Simulation summary

Formula, System, Method, Remark, Transition level above valence band of Al0.25Ga0.75N (-1/-2) [eV]
vacant O site near the interface of SiO2 on both polar faces of Al0.25Ga0.75N, "interface 1, a-SiO2 on the metal face of Al0.25Ga0.75N(0001), 1.4 Å into the SiO2, Ga/Si coordination 1/2", HISS, one site in one model; a metastable level in HSE06; includes a wider rearrangement of the stack; the same calculation in HSE06 missed its lab check, 3.51